DFT results

RuTaO4 (I41md), double counting: following, kelvin: 600 | r2SCAN+DMFT at 600 K, paramagnetic | DMFT long-time local moment along one axis in the paramagnetic state, maximum over sites 0.85 μB
Ca2AlTiO5 (Ima2, #46), double counting: following, kelvin: 600 | r2SCAN+DMFT at 600 K, paramagnetic | DMFT long-time local moment along one axis in the paramagnetic state, maximum over sites 0.93 μB
iron(II) titanate (P-1, #2), double counting: following, bands: pbesol, kelvin: 600 | PBEsol+DMFT at 600 K, paramagnetic | DMFT long-time local moment along one axis in the paramagnetic state, maximum over sites 3.80 μB | largest instantaneous local magnetic moment along one axis from DMFT 3.86 μB